First-principles data

Q: What does PBEsol on HSE06 geometries give for B on Si's site next to B on Si's site in beta-Si3N4 [P63/m] (charge -1, spin 1/2, about Cs symmetry, nucleus: N with 1 B at 1.60 Å and 2 Si at 1.73 Å, 2.7 Å from the atom with the most spin, mean of 2 alike)?
A: The a_iso(¹⁴N) is 2.39 MHz, the nitrogen-14 anisotropic hyperfine parameter (A∥ − a)/2 is 1.23 MHz, the ¹⁴N nuclear quadrupole coupling constant is -2.43 MHz and the Voronoi atomic spin population ρ is 0.021 electrons.

Q: What does DD-PBE0 on HSE06 geometries give for interstitial nickel in GaN (charge +1, spin 1/2, about Cs symmetry, nucleus: N with 1 Ni at 1.92 Å and 4 Ga at 1.93 to 2.10 Å, 1.92 Å from the atom with the most spin)?
A: The a_iso(¹⁴N) is 3.12 MHz, the nitrogen-14 anisotropic hyperfine parameter (A∥ − a)/2 is 3.66 MHz, the ¹⁴N nuclear quadrupole coupling constant is -0.59 MHz and the Voronoi atomic spin population ρ is 0.071 electrons.

Q: What does DD-PBE0 on HSE06 geometries give for a complex of a missing nitrogen atom and oxygen at the nitrogen position in AlN (charge +1, spin 1/2, about Cs symmetry, nucleus: N with 4 Al at 1.87 to 1.90 Å, 3.68 Å from the atom with the most spin, mean of 2 alike)?
A: The a_iso(¹⁴N) is 8.29 MHz, the nitrogen-14 anisotropic hyperfine parameter (A∥ − a)/2 is 1.20 MHz, the ¹⁴N nuclear quadrupole coupling constant is 0.23 MHz and the Voronoi atomic spin population ρ is 0.025 electrons.